Calculated properties

| compound | case | method | remark | energy cost of releasing the etch product from the surface into the gas phase [eV] |
|---|---|---|---|---|
| (110) CuCl surface | reaction Cu(CO)2* + Cl* → Cu vacancy + CuCl(CO)2(g) at a top Cu atom (originally bonded to 3 Cl), surface area of 1.60 nm² per cell | ωB97M-V//r2SCAN+rVV10 | not checked against measurements; a state may be metastable; the whole slab distorted, so it may not be the real surface | 1.40 |